Computed values

| Crystal | Case | Functional | Remark | σ_ion (total, electron impact, 12 eV) [Å²] | σ_ion (total, electron impact, 15 eV) [Å²] | σ_ion (total, electron impact, 20 eV) [Å²] | σ_ion (total, electron impact, 30 eV) [Å²] | σ_ion (total, electron impact, 50 eV) [Å²] | σ_ion (total, electron impact, 70 eV) [Å²] |
|---|---|---|---|---|---|---|---|---|---|
| gaseous WF5(OSiMe3) | name: pentafluoro(trimethylsiloxo)tungsten | binary-encounter-Bethe (BEB) theory on G0W0 levels//ωB97X-D3(BJ) | not checked against measurements | 0.0558 | 0.849 | 5.14 | 12.6 | 19.7 | 22.2 |
| gaseous GeF2Cl | name: chlorodifluorogermyl radical | binary-encounter-Bethe (BEB) theory on G0W0 levels//ωB97X-D3(BJ) | not checked against measurements | 0.0558 | 0.534 | 2.17 | 4.85 | 7.33 | 8.10 |
| gaseous GeOI2 | name: diiodooxogermanium | binary-encounter-Bethe (BEB) theory on G0W0 levels//ωB97X-D3(BJ) | not checked against measurements | 0.903 | 3.48 | 7.16 | 11.7 | 14.6 | 14.8 |
| gaseous SiF(NCO) | name: fluoro(isocyanato)silicon | binary-encounter-Bethe (BEB) theory on G0W0 levels//ωB97X-D3(BJ) | not checked against measurements | 0.198 | 0.875 | 2.38 | 5.05 | 7.56 | 8.35 |